Simulation summary

- CdHfO3 [R-3]: HSE computed least direct gap 4.75 eV